Computed values

clean Cu(111), reaction Ta(NMe2)5 → Ta(NMe2)4* + NMe2* (dissociative adsorption), 0.88 nm² supercell; r²SCAN+rVV10 (remark: crowded by its periodic images); Bader charge on the reacting Cu atom in the transition state: 0.08 e; Bader charge on the reacting Ta atom in the transition state: 2.44 e; Bader charge on the reacting N atom in the transition state: -1.14 e